{"compound": "HF/Si(111):CH3, with each top-layer Si bonded to a single CH3", "system": "molecular adsorption, coverage 0.87 nm⁻²", "method": "RPBE-D3//r²SCAN+rVV10", "remark": "not checked against measurements", "adsorption energy (negative if bound) [eV]": -0.13}
{"compound": "EtOH adsorbed on α-quartz SiO2(0001) with 9.7 geminal silanols per nm²", "system": "molecular adsorption, coverage 0.70 nm⁻²", "method": "RPA@PBEsol//r²SCAN+rVV10", "remark": "the same calculation in CCSD(T)-corrected RPA+rSE missed its lab check", "adsorption energy (negative if bound) [eV]": -0.50}
{"compound": "ZrCp(NMe2)3 adsorbed on hydroxylated α-Al2O3(0001), with 15.3 bridging OH per nm²", "system": "coverage 0.73 per nm², intact", "method": "rev-vdW-DF2//r²SCAN+rVV10", "remark": "not checked against measurements", "adsorption energy (negative if bound) [eV]": -0.96}